Calculated properties

the reaction AlH(CH3)2* → Al(CH3)2* + H* on Al-terminated θ-CuAl2(001) precovered with 6.8 CH3 per nm², 1.46 nm² cell by RPBE//rev-vdW-DF2 (remark: the barrier may be too high, as the path starts above the reactants' lowest state; the surface itself rearranges; the layer rearranges into a higher form than its reference, and a lower one may exist) → TS energy vs. gas-phase reactant 1.28 eV, change in apparent activation energy relative to the clean surface, both measured from the gas phase 1.84 eV
the reaction HCl* → Cl* + H* on Rh(111) precovered with 4.0 Cl per nm², 1.01 nm² cell by r2SCAN+rVV10//rev-vdW-DF2 (remark: the same calculation in rev-vdW-DF2 missed its lab check on clean surfaces' barriers; any barrier to entering the layer is left out; the saddle is mainly another motion than the bond's breaking; the slab's lower magnetic state isn't used) → TS energy vs. gas-phase reactant -0.42 eV
MoO$_2$Cl$_2$(ads) → MoO$_2$Cl(ads) + Cl(ads) on Mo(110) at a Si precoverage of 10.7 nm⁻², 1.12 nm² cell by rev-vdW-DF2 (remark: this method missed its lab check on clean surfaces' barriers) → TS energy vs. gas-phase reactant -1.81 eV, change in apparent activation energy relative to the clean surface, both measured from the gas phase 2.68 eV
reaction chd* → cyclo[CH2CHCHCHCHCH]* + H* on Ir(111) precovered with 11.6 F per nm², 1.03 nm² cell, chd: 1,3-cyclohexadiene by optB88-vdW//rev-vdW-DF2 (remark: the same calculation in rev-vdW-DF2 missed its lab check on clean surfaces' barriers; any barrier to entering the layer is left out) → TS energy vs. gas-phase reactant -2.56 eV
reaction Ta(N(CH3)2)5* → Ta(CH3NCH2)(N(CH3)2)4* + H* on Si-terminated TaSi2(10-12) by RPBE//rev-vdW-DF2 (remark: the barrier may be too low, as DFT didn't follow the whole path; the top lies below the separated reactants or products) → TS energy vs. gas-phase reactant 0.64 eV
reaction Mo(N(CH3)2)4* → Mo(N(CH3)2)3* + N(CH3)2* on Si-terminated tetragonal MoSi2(112) precovered with 6.1 Cl per nm², 1.65 nm² cell by RPBE//rev-vdW-DF2 (remark: the surface itself rearranges; the layer rearranges into a higher form than its reference, and a lower one may exist; the search may have missed a lower arrangement of the layer; may include a further rebuilding of the surface; any barrier to entering the layer is left out) → TS energy vs. gas-phase reactant 4.79 eV
the reaction Ru(EtCp)(dmpd)* → Ru(CH3C(CH)CHC(CH2)CH3)(EtCp)* + H* on Ru(0001) precovered with 0.6 (EtCp) per nm², 1.59 nm² cell, dmpd: 2,4-dimethylpentadienyl by r2SCAN+rVV10//rev-vdW-DF2 (remark: the same calculation in rev-vdW-DF2 missed its lab check on clean surfaces' barriers; any barrier to entering the layer is left out) → TS energy vs. gas-phase reactant -1.28 eV
the reaction CH3Cl* → CH3* + Cl* on Al/Ni-terminated NiAl(110) by RPBE//rev-vdW-DF2 → TS energy vs. gas-phase reactant 1.05 eV